rVV10 run on TiP2O6F2 (P-3m1), +0.75% biaxial strain in the (0001) plane finished: elastic strain energy = 1.065 meV atom⁻¹, ⟨σ∥⟩ (tension positive) = 1.751 GPa
DFT-PBEsol run on orthorhombic Ti₃TaNb₂W₃Al₃ (Imm2), (001) biaxial strain, ε = +2% finished: elastic strain energy = 6.657 meV atom⁻¹, ⟨σ∥⟩ (tension positive) = 3.540 GPa
DFT (r2SCAN) run on rhombohedral InAlO₃ (R3m), (112̄0) biaxial strain, ε = -1.2% finished: elastic strain energy = 3.494 meV atom⁻¹, ⟨σ∥⟩ (tension positive) = -3.936 GPa
BEEF-vdW run on MgGa2GeN4 (I-42m), -1% uniaxial strain along [001] finished: elastic strain energy = 0.481 meV atom⁻¹, tension-positive uniaxial stress = -1.229 GPa